DFT results

Calculations on Sc₂HfZn₅ (I4/mmm) with DFT-r2SCAN yield a net μ_spin (SOC) of 0.39 μB per formula unit.
Calculations on CaSn₂F₁₁ (Ibam) with DFT-r2SCAN yield a net μ_spin (SOC) of 1.00 μB per formula unit.